* ISV (space group #62): r2SCAN+rVV10 formation energy -1.0 eV per atom